When H6VO3F3 (R3m) is calculated with LDA+U, the net moment is 0.2 μB per atom. We ran vdW-DF2 on hexagonal Sc₃TiC₂ (P6₃/mmc, #194) (pressurized to 6 GPa) and found that its net moment is 0.0 μB per atom.